LiSrP in P-6m2, No. 187, -2.4% (11-20) biaxial strain / CHGNet 0.3.0 (machine-learned potential) / energy relative to the unstrained cell 6.086 meV/atom / mean in-plane stress, positive in tension -1.976 GPa
FrRb2TaO4 in I-42m, No. 121, ε_biax = +2% in the (001) plane, all other strains zero / r2SCAN meta-GGA / energy relative to the unstrained cell 4.290 meV/atom / mean in-plane stress, positive in tension 1.364 GPa
SnGeSi4 in P3m1, No. 156, ε = +1.6% along [0001], all other strain components zero / HSE06 hybrid DFT / energy relative to the unstrained cell 3.131 meV/atom / uniaxial stress, positive in tension 2.725 GPa
RbPtO6Cl in P312, +1% uniaxial strain along [0001] / optB88-vdW / energy relative to the unstrained cell 0.290 meV/atom / uniaxial stress, positive in tension 0.611 GPa
GaAl3BP5 in R3m, No. 160, ε_biax = +2% in the (0001) plane, all other strains zero / r2SCAN meta-GGA / energy relative to the unstrained cell 10.26 meV/atom / mean in-plane stress, positive in tension 4.202 GPa
A15 V3Pt in Pm-3n, +2.4% biaxial strain in the (001) plane / MEAM (force field) / energy relative to the unstrained cell 14.71 meV/atom / mean in-plane stress, positive in tension 6.732 GPa
SrPtO3 in Imma, No. 74, +1% (100) biaxial strain / GGA-PBEsol / energy relative to the unstrained cell 2.369 meV/atom / mean in-plane stress, positive in tension 3.041 GPa
Fe4HfSi3 in P4/mmm, -3% biaxial strain in the (001) plane / GGA-PBEsol / energy relative to the unstrained cell 28.22 meV/atom / mean in-plane stress, positive in tension -12.74 GPa
zinc-blende CdS in F-43m, +1% biaxial strain in the (110) plane, other dimensions held / r2SCAN meta-GGA / energy relative to the unstrained cell 1.686 meV/atom / mean in-plane stress, positive in tension 1.322 GPa
MoSi2-type Ti2Pd in I4/mmm, No. 139, ε = -2.25% along [100], all other strain components zero / PET-OMAD-S (machine-learned potential) / energy relative to the unstrained cell 4.971 meV/atom / uniaxial stress, positive in tension -4.697 GPa
ZrPtS3Te in P3m1, No. 156, +0.5% (0001) biaxial strain / r2SCAN+D3(BJ) / energy relative to the unstrained cell 0.563 meV/atom / mean in-plane stress, positive in tension 0.796 GPa
Pb3Zn2Se5 in R3m, No. 160, ε_biax = +2% in the (0001) plane, all other strains zero / r2SCAN+rVV10 / energy relative to the unstrained cell 7.392 meV/atom / mean in-plane stress, positive in tension 2.093 GPa
Cs2TiSe3 in Cmcm, No. 63, -1% (010) biaxial strain / PET-MAD-S 1.6 (machine-learned potential) / energy relative to the unstrained cell 0.971 meV/atom / mean in-plane stress, positive in tension -0.448 GPa
Ga3PAs2 in I-4m2, No. 119, -1.2% (001) biaxial strain / vdW-DF-cx / energy relative to the unstrained cell 2.402 meV/atom / mean in-plane stress, positive in tension -1.415 GPa
Ag2GeS2Te in Cmc2_1, No. 36, sheared by +1.5% between the [010] and [001] axes / GGA-PBEsol / energy relative to the unstrained cell 0.251 meV/atom / shear stress 0.220 GPa
thortveitite-type Sc2Si2O7, +2.4% (001) biaxial strain / SevenNet-l3i5 (machine-learned potential) / energy relative to the unstrained cell 9.297 meV/atom / mean in-plane stress, positive in tension 5.151 GPa